Simulation summary

* InGaZnO4 (amorphous, quench rate = 270 K/ps), O atom (bonded to 1 In and 3 Ga; to 1 In and 2 Ga without the defect; 2.51 Å from the defect) at interstitial H (charge -1; as H on metal; nearest metals Ga at 1.7 Å, Zn at 1.8 Å, Zn at 2.6 Å, In at 3.0 Å and Ga at 3.1 Å): r2SCAN meta-GGA (remark: such values missed their lab check; a learned potential made the glass; usually not the lowest form at this charge) quadrupole coupling C_Q of ¹⁷O -2.25 MHz, field-gradient asymmetry η 0.88